Simulation summary

1. zirconium boride ZrB₂ in P6/mmm, no. 191, AlB2-type structure, in shear on (10-11) along [-12-10], other stresses relaxed: r2SCAN length of the most stretched Zr–B bond at 17.5% shear strain 2.790 angstrom, length of the most stretched Zr–B bond at 21% shear strain 2.848 angstrom, length of the most stretched Zr–B bond at 24.5% shear strain 2.908 angstrom, length of the most stretched Zr–B bond at 26.9% shear strain 2.951 angstrom, length of the most stretched Zr–B bond at 28% shear strain 3.000 angstrom, length of the most stretched Zr–B bond at 28.9% shear strain 3.056 angstrom